NiPd (P4mm)
functional: MEAM (force field)
average volume per atom: 13.0 Å^3/atom

Al$_4$Se$_3$S (P3m1), +1.6% biaxial strain parallel to (0001)
functional: r2SCAN+rVV10
CBM effective mass: 0.47 m₀

Ba$_6$GeN$_2$Te (P$\bar{6}$m2), -0.5% biaxial strain parallel to (0001)
functional: PBE
strain perpendicular to the (0001) plane: 0.078 %

Y$_2$CrCoO$_6$ (P$\bar{6}$m2)
functional: PBEsol
ΔE$_f$: -2.45 eV atom⁻¹

Sr$_2$Mn$_3$CuO$_6$ (Fmmm)
functional: PBE+U
ΔE$_f$: -1.96 eV atom⁻¹

Zr$_5$Al$_2$C$_3$ (R$\bar{3}$m), +1% (0001) biaxial strain, out-of-plane dimension fixed
functional: PBEsol
density of states N(E) averaged over approximately E$_F$ ± 0.2 eV: 0.286 states/eV per atom
E(ε) − E(0): 3.773 meV atom⁻¹
average in-plane stress (tensile positive): 3.635 GPa

Ca$_2$TiCrO$_6$ (P4/mmm)
functional: SCAN
density of states N(E) averaged over approximately E$_F$ ± 0.2 eV: 0.329 states/eV per atom
spin polarization near E$_F$: 99.99 %
largest local magnetic moment (spin contribution): 1.945 μB

ScN (P63mc), on the lattice of GaN
functional: PBE0
calculated E$_g$^dir: 5.116 eV
experiment: unstrained ScN (rock-salt, Fm-3m): smallest direct gap = 2.1 eV

NaSnFBr$_2$ (P4/mmm)
functional: LDA
remark: doubtful: it includes the strain energy of another functional's geometry
ΔE$_f$: -1.53 eV atom⁻¹

Sn$_3$C$_2$Ge (Cm)
functional: PET-OMat-S (machine-learned potential)
average volume per atom: 20.2 Å^3/atom

Hf$_4$Co$_7$Ge$_6$ (Im$\bar{3}$m), 2.5 GPa
functional: PBEsol
remark: doubtful: the average over energy may be far from the value at the Fermi level itself, and can even change the other way
density of states N(E) averaged over approximately E$_F$ ± 0.4 eV: 0.445 states/eV per atom

SnGeSi6 (R3m), at 3 GPa
functional: PET-MAD-S 1.6 (machine-learned potential)
frequency of the lowest Γ-point optical mode (negative values denote imaginary frequencies): 95.42 cm⁻¹